Calculated properties

Compound & Space group & System & Theory & Remark & Result \\
\hline
free-standing monolayer h-BN with a four-atom hole (one N and its three neighbours) & - & N = 68 atoms in the sheet's supercell & HSE06-D3(BJ) on r²SCAN+rVV10 geometries & - & calculated gap between the filled and empty levels at Γ 3.55 eV \\
β-phase Si$_{3}$N$_{4}$(10$\bar{1}$0) with 4.5 NH$_{2}$ and 4.5 NH per nm² and 3.0 HCl per nm² adsorbed on it & - & 1.32 nm² supercell & r²SCAN+rVV10 & - & highest occupied level of the slab's upper half (relative to vacuum) -6.03 eV; lowest unoccupied level of the slab's upper half (relative to vacuum) -1.28 eV \\
clean diamond (001) 2x1 & - & neutral Si atom on C's site, 1.01 nm² supercell & HSE06-D3(BJ)//r²SCAN+rVV10 & r2SCAN+rVV10 missed its lab check; a structure isn't fully relaxed; its electronic state is in doubt & segregation energy from the ninth atomic layer to the fourth atomic layer (under a dimer row) (negative if favourable) 1.28 eV \\
planar-constrained hexagonal h-AlN with 8.33% of the cations replaced by Zn and 8.33% by Ti & - & epitaxially strained to the (0001) plane of the wurtzite phase at 0% biaxial strain, single Al$_{40}$Zn$_{4}$Ti$_{4}$N$_{48}$ SQS & r²SCAN+rVV10 & - & effective coordination number of Al 3.5; mean bond length of Al 1.829 Å; effective coordination number of Zn 3.4; mean bond length of Zn 1.918 Å; effective coordination number of Ti 4.0; mean bond length of Ti 1.893 Å \\
a-InZnO (In:Zn = 2:1) & - & O atom (bonded to 3 In and 1 Zn; 2.65 Å from the defect) at two interstitial H from a split H2 (charge 0; as one H on metal and a hydroxyl; the metals nearest to either H are Zn at 1.6 Å, Zn at 2.4 Å, In at 2.5 Å, Zn at 2.6 Å and In at 2.7 Å) & DFT-r2SCAN & not checked against measurements; a learned potential made the glass; with the core hole its sign may differ & initial-state O 1s binding-energy shift (relative to its element's mean in the defect-free film) 0.01 eV; initial-state O 1s binding-energy shift (relative to the same atom without the defect) -0.23 eV \\
protolytic elimination of HF from WOF$_{4}$ + CH$_{3}$SH to form WO(CH$_{3}$S)F$_{3}$ in the gas phase & - & - & ωB97X-D3(BJ) & - & W-S distance (new bond in the first product) 2.33 Å; W-S Mayer bond order (new bond in the first product) 1.20; Hirshfeld charge on the W in the first product 0.86 e; H-F distance (new bond in the second product) 0.93 Å; H-F Mayer bond order (new bond in the second product) 0.97 \\
WN & Pm-3m & O migration by the interstitial mechanism, at rest O takes a site of N and pushes that atom out & RPBE + harmonic transition-state theory on rescaled r²SCAN geometries and vibrations & not checked against measurements; the lowest interstitial has a host atom off its site, which may take a high barrier to reach; in the undisturbed crystal it would dissolve less, bind to vacancies much more strongly and perhaps move faster; the barrier for three-dimensional diffusion is at rougher settings; one hop wasn't confirmed by a DFT saddle, so a barrier may be higher; a lower path may have been missed; reaching this path from the most stable site may cost more & log10 of the diffusivity in m²/s (100 °C) -78.8; log10 of the diffusivity in m²/s (400 °C) -46.7; log10 of the diffusivity in m²/s (800 °C) -31.9; activation energy of diffusion (Arrhenius slope at 400 °C) 5.33 eV; log10 of the diffusion prefactor D0 in m²/s (400 °C) -6.8 \\
conversion of adsorbed N$_{2}$H$_{4}$ to 2 NH$_{2}$ adsorbates on acac/Ir(111) at a surface ligand density of 3.1 nm⁻² & - & 1.61 nm² cell, acac: acetylacetonate & r²SCAN+rVV10//rev-vdW-DF2 & the same calculation in rev-vdW-DF2 missed its lab check on clean surfaces' barriers; the layer has a lower arrangement that the search missed; the search may have missed a lower arrangement of the layer; the clean surface's cell may differ in width & energy of the transition state less that on the clean surface, both relative to the gas 0.43 eV \\
a single Cr adatom at a B step (with a triangular microfacet) of Rh(111) & - & - & transition-state theory on RPBE with PBEsol's prefactor & the same calculation in r2SCAN+rVV10 missed its lab check on barriers; the search for paths was incomplete; a saddle lies slightly off the traced path & rate per path of hopping along the step's foot (25 °C) 5.5e+07 s⁻¹; rate per path of hopping along the step's foot (100 °C) 4.3e+08 s⁻¹; rate per path of hopping along the step's foot (250 °C) 4.4e+09 s⁻¹; rate per path of hopping along the step's foot (400 °C) 1.6e+10 s⁻¹ \\
unsupported (100) nanosheet comprising 6 cationic layers of orthorhombic Pca21-HfO$_{2}$ & - & c-polar, 1×2 surface cell (51 Å²), clean faces, 1 Be_Hf + 1 V_O, in the middle of the film & r²SCAN on r²SCAN+rVV10 geometries & not checked against measurements; the doped film is only metastable; includes a rearrangement of a face & solution energy (taking up wurtzite BeO and giving off monoclinic HfO2) 2.124 eV per Be; magnitude of the change on doping in the vacuum-level step 0.16 eV \\
ScAl & Pm$\bar{3}$m & vacancy-mediated Cr diffusion, Sc-substitutional, in a pair with V_Sc, rich limits at Δμ$_{i}$ = 0 or zero vacancy formation energy, whichever is reached first, without other compounds & optB86b-vdW on r²SCAN geometries & the same calculation in r2SCAN missed its lab check; the whole cell distorts, so it may depend on the cell's size; an upper bound; diffusion in real samples may be far faster & activation energy of diffusion with equilibrium vacancies (Sc-rich) 2.59 eV; activation energy of diffusion with equilibrium vacancies (Al-rich) 1.64 eV \\
Cl-passivated Ge(001)-(2×1) & - & reaction SiH2(g) + Cl* → SiH2Cl* (insertion in a surface bond) at a surface Sn atom next to Ge, 2.56 nm² supercell & ωB97M-V//r²SCAN+rVV10 with a CCSD(T) cluster correction & not checked against measurements; a lower path may exist; a structure isn't fully relaxed & transition-state energy (relative to the separated reactants) -1.34 eV \\
rock-salt ZrN & Fm-3m & Rh on Zr's site & DFT-PBEsol & not checked against measurements & lowest principal value of the elastic dipole (positive if it expands the crystal) 1.5 eV; middle principal value of the elastic dipole (positive if it expands the crystal) 1.5 eV; highest principal value of the elastic dipole (positive if it expands the crystal) 7.5 eV \\
alpha-Ga2O3 & R-3c & vanadium (V, which isn't a vacancy) on Ga's site & DFT-HSE06 & a charge may not be stable; this method missed its lab check & lowest stable charge -1 e \\
a-GaZnO (Ga:Zn = 5:1) & - & O atom (bonded to 2 Ga and 1 Zn; 3.07 Å from the defect) at interstitial H (charge -1; as a hydroxyl; nearest metals Ga at 2.5 Å, Ga at 2.5 Å, Ga at 2.5 Å, Zn at 2.6 Å and Ga at 3.2 Å) & HSE06 on r²SCAN geometries & such values missed their lab check; a learned potential made the glass; metals trap two of the electrons & quadrupole coupling C_Q of ¹⁷O 5.70 MHz \\
amorphous phase of In-Ga-Zn-O with 3:1:2 cation stoichiometry & - & O atom (bonded to 3 In and 1 Zn; 3.23 Å from the defect) at an O vacancy with one H 4.4 Å away (charge -1; as H on metal; the missing O was bonded to 3 In; the metals nearest to the vacant site are In at 1.5 Å, In at 2.2 Å, Ga at 2.5 Å, In at 2.7 Å and In at 3.5 Å) & HSE06 on r²SCAN geometries & such values missed their lab check; a learned potential made the glass; it may ionize in a larger cell; metals trap two of the electrons, and in HSE06 such forms are almost never as stable as charge +1; includes a lasting rearrangement of the glass & quadrupole coupling C_Q of ¹⁷O 2.36 MHz \\
amorphous Nb$_{2}$O$_{5}$ network & - & reaction Nb-O + NH3 → Nb-NH2 + H-O of one molecule with one Nb-O bond, one bond selected for low E$_{product}$, r = 1.86 Å, θ(Nb–O–Nb) = 110°, nearest neighbors of attacked Nb: 5 O, of leaving O: 2 Nb & PBE0-D3(BJ) on r²SCAN+rVV10 geometries & barely checked against measurements; a learned potential made the glass; other bonds change too; probably about 0.2 eV too low, to judge by coupled cluster on molecules; the search is unsure in glasses with a metal; the attacked bond doesn't fully break & activation barrier (from the molecule's lowest state beside the bond) 1.15 eV \\
one Pt adatom at the A step of Hf(0001), the step with a square microfacet & - & - & r²SCAN+rVV10 & this method missed its lab check on metal adatoms; the program warned about an electronic state; the slab's magnetism may be an artefact & adsorption energy at the step's foot, from the free atom (negative if bound) -8.508 eV \\
acid hydrolysis of the Si–Cl bond in Si(SiH$_{3}$)$_{3}$–Cl (a cluster model of halogen-etched silicon) by H$_{3}$O⁺ in aqueous solution & - & no additional explicit H2O molecules, 1 mol/L etchant, direct route without an adduct & LC-ωPBE-D3(BJ)/SMD//B3LYP-D4 & this method missed its lab check; with so few waters the separated reactants lie too high, so the etchant seems too reactive & Gibbs energy of the reactant complex relative to the separated reactants (25 °C) 26.1 kJ/mol; Gibbs energy of the transition state relative to the separated reactants (Si-O forms, Si-Cl breaks and H transfer, 25 °C) 196.4 kJ/mol; Gibbs energy of the product complex relative to the separated reactants (25 °C) 62.7 kJ/mol \\
B2H6 adsorbed on amorphous HfO2 with 6.7 F per nm² & - & coverage 0.84 per nm², intact & r²SCAN+rVV10 & one small patch, and a learned potential made the glass; the surface is metastable, as it has a lower form & deformation energy of the surface 0.05 eV; deformation energy of the adsorbate 0.03 eV; interaction energy of the deformed adsorbate and surface -0.65 eV; nonlocal dispersion term of the adsorption energy -0.29 eV \\
m-ZrO$_{2}$($\bar{1}$11) fluorinated to 18.0 F per nm² & - & ligand transfer F* + SnCl4 → Cl* + SnFCl3, which hands Cl to a top Zr atom (originally bonded to 5 F and 3 O), 1.33 nm² supercell & HSE06-D3(BJ)//r²SCAN+rVV10 & not checked against measurements; the starting site has a lower form; the surface is metastable, as it has a lower form & adsorption energy before reaction (negative if bound) -0.70 eV; reaction energy (from the separated reactants to the adsorbed products, before desorption) -0.02 eV \\
a-Al$_{2}$O$_{3}$/a-In$_{3}$GaZn$_{2}$O$_{8}$ stack & - & O atom (bonded to 1 Al at 1.86 Å and 2 In at 2.02 to 2.15 Å; 4.6 Å from the defect's centre; 0.6 Å into the amorphous In3GaZn2O8 from the interface) at an O vacancy (charge 0; 1.2 Å into the amorphous Al2O3 from the interface) in a stack & DFT-HSE06 & one small model of the interface & intrinsic-atomic-orbital (IAO) charge of O (ground state) -0.87 e \\
bare Ru(0001) & - & band of the rock of CH3 bonded to three Ru (the lower in wavenumber of 2 such; one mode per cell) at the reacting site after the step AlMe2(OiPr) → AlMe(OiPr)* + Me*, 1.0 nm² cell & r²SCAN+rVV10 & such values missed their lab check in r2SCAN+rVV10; the product may have lower forms & harmonic wavenumber 449 cm-1; harmonic wavenumber with D in place of H 333 cm-1 \\
hexagonal La$_{2}$O$_{3}$ & - & $\mathrm{Co_{La}}$, spin magnetic moments of 3 and 2 μB in charge states -1 and -2, respectively, metastable in charge state -1 & DFT-r2SCAN & it has rearranged away from the named sites; such values missed their lab check & relaxation energy (charge -1, from the geometry of charge -2) 1.03 eV; Huang Rhys factor (charge -1, from the geometry of charge -2) 29; effective phonon energy (charge -1, along the -1/-2 configuration coordinate) 30 meV; relaxation energy (charge -2, from the geometry of charge -1) 0.97 eV; Huang Rhys factor (charge -2, from the geometry of charge -1) 28; effective phonon energy (charge -2, along the -1/-2 configuration coordinate) 28 meV \\